Simulation summary

compound & space group & system & theory & remark & result & lab value \\
\hline
CuGaTeS & Cc & +2% biaxial strain in the (001) plane, other dimensions held & B3PW91 & - & calculated band gap 1.7 eV & - \\
Mg$_{2}$SnZnO$_{4}$ & P2/m & at 16 GPa & SOGGA & - & median energy of the optical transitions 4.470 eV & - \\
Pt$_{7}$Ni & Fm$\bar{3}$m & -3% uniaxial strain along [111] & HSEsol & doubtful & volume 14 Å³ per atom & - \\
AuSbTe$_{2}$ & Cmmm & - & PET-MAD-S 1.6 (machine-learned potential) & - & bulk modulus 62 GPa & - \\
alpha-zinc phosphide & - & +1.2% uniaxial strain along [001] & r²SCAN & - & lattice constant a 8.005 Å; lattice constant c 11.45 Å; density 4.672 g/cm³; mean distance to the nearest neighbour 2.343 Å; shortest distance from P to its first shell of neighbours 2.314 Å; longest distance from P to its first shell of neighbours 2.599 Å & unstrained Zn3P2 (D5_9 type, P42/nmc): a = 8.12, c = 11.47 Å; unstrained Zn3P2 (tetragonal, P42/nmc): density = 4.54 g/cm³ (calculated from unit cell) \\
TiSn2O6 & P-31m & - & r²SCAN & - & shear modulus (Hill average) 114.7 GPa; Young's modulus (Hill average) 291.7 GPa; elastic constant C11 383.4 GPa; elastic constant C12 168.7 GPa; elastic constant C13 146.2 GPa & - \\
LaYTa$_{2}$O$_{8}$ & I$\bar{4}$ & - & PBE0 & - & calculated band gap 6.9 eV & - \\
Nb$_{2}$TiN$_{3}$ & Immm & +3% biaxial strain in the (100) plane, other dimensions held & PET-OMat-S (machine-learned potential) & - & energy relative to the unstrained cell 36.23 meV/atom; mean in-plane stress, positive in tension 16.70 GPa & - \\
trigonal selenium & P3$_{1}$21 & +4.5% uniaxial strain along [11-20] & MS2 & - & mean electron effective mass 0.26 electron masses & - \\
Au$_{3}$Ni$_{4}$In$_{2}$ & C2/m & +2% biaxial strain in the (001) plane & HSE & - & density of states within about 0.2 eV of the Fermi level 0.321 states/eV per atom; energy relative to the unstrained cell 9.575 meV/atom; mean in-plane stress, positive in tension 4.838 GPa & - \\
LaNi$_{4}$Ga$_{2}$Al & R$\bar{3}$m & - & GGA-PBEsol & without LO-TO splitting & highest zone-center phonon frequency 382 cm⁻¹ & - \\
Li2MgSnS4 & Pc & - & PBEsol+U & - & mean electron effective mass 0.41 electron masses & - \\
C$_{19}$H$_{14}$F$_{6}$N$_{2}$ & P$\bar{1}$ & at 0.5 GPa & r²SCAN+rVV10 & doubtful & hole mass (harmonic mean over directions) 4.132 m_e & - \\
GaAlSbAs & Pmm2 & - & v2-sregTM & - & median energy of the optical transitions 3.714 eV & - \\
Hf$_{3}$Ta$_{4}$TiSi$_{4}$ & Amm2 & - & r²SCAN & - & longest distance from Ta to its first shell of neighbours 3.341 Å & - \\
C14H16Cu2N8S4 & P-1 & at 2 GPa & PBEsol+SOC & - & calculated band gap 0.2 eV & - \\
Ga$_{2}$Se$_{2}$Te & I4$_{1}$md & +1% biaxial strain in the (100) plane, other dimensions held & MS2 & doubtful & mean electron effective mass 0.42 electron masses & - \\
Cs2InBiI6 & Fm-3m & +1.5% biaxial strain in the (111) plane & HSE & - & volume 51 Å³ per atom & - \\
MnPtAl & P6$_{3}$/mmc & - & r²SCAN & - & volume 15 Å³ per atom & - \\
Ti$_{3}$Sn$_{2}$N$_{5}$ & C2/m & -1% biaxial strain in the (010) plane & GGA-PBEsol & - & density of states within about 0.2 eV of the Fermi level 0.427 states/eV per atom; energy relative to the unstrained cell 2.151 meV/atom; mean in-plane stress, positive in tension -2.950 GPa & - \\
C$_{6}$H$_{3}$I$_{2}$NTe$_{3}$ & P$\bar{1}$ & - & GGA-PBEsol & doubtful: it includes the strain energy of another functional's geometry & formation energy 0.3 eV per atom & - \\
SbAlCl$_{6}$ & C2/m & - & PET-OMat-S+D3(BJ) (machine-learned potential) & - & shear modulus (Hill average) 3.24 GPa; Young's modulus (Hill average) 8.46 GPa; Poisson's ratio (Hill average) 0.305 & - \\
Ni3Al2 & P4/mbm & at 6 GPa & r²SCAN & - & density of states within about 0.2 eV of the Fermi level 0.524 states/eV per atom & - \\
Hf4TiS5Se5 & P3m1 & - & SevenNet-0+D3(BJ) (machine-learned potential) & - & volume 22 Å³ per atom & - \\